crystal	system	method	remark	forward activation barrier from the adsorbed reactant [eV]
reaction Ir(MeCp)(cod)* → Ir(cyclo[C(CH2)CHCHCHCH])(cod)* + H* on Ir(211) precovered with 1.1 (MeCp) per nm²	1.82 nm² cell, cod: 1,5-cyclooctadiene	RPBE//rev-vdW-DF2	an adsorbate's ring lies on the surface, and has nearly left its metal	0.69